With r²SCAN, we obtain for a neutral Ni-on-Sn antisite defect in Sc5Ni2Sn [Fmmm] (supercell of 32 atoms) a mean radial displacement of the defect's first coordination shell (positive outward) of -0.087 Å and a maximum atomic displacement in the host lattice of 0.143 Å.

Calculations on Al substituting for Sn (site 1 of 2) in NaLiSn2Br6 [R3] (1 in 6) with r²SCAN+rVV10 yield a net spin magnetisation per cell of 1 Bohr magnetons and a highest spin magnetic moment among all atomic sites of 0.389 Bohr magnetons.

Calculations on CoCu2Al2 [I4mm] with r²SCAN yield a cell volume per atom of 12.2 Å3/atom.

Calculations on an In substitutional on Ge in BeHgGeSe4 [I-4] (1/5 substitution) with r²SCAN yield an a-axis length of 5.725 Å, a unit-cell parameter c of 10.51 Å, an average bond length at the dopant site (4 nearest neighbors) of 2.585 Å and a change in cell volume per atom of 1.312 %.